Simulation summary

Calculations on one Ne atom in SiO2 in a low-density amorphous state (transition state at a single cell's bottleneck: centre to nearest atom of the empty glass 2.95 Å, shortest guest–glass separation Ne···O 2.96 Å) with r2SCAN+rVV10 (remark: the glass is a bond-switching model; the top is approximate, as no saddle converged) yield a harmonic wavenumber of the guest with the glass held still (highest mode) of 50 cm-1 and a harmonic wavenumber of the guest with the glass held still (2nd highest mode) of 30 cm-1.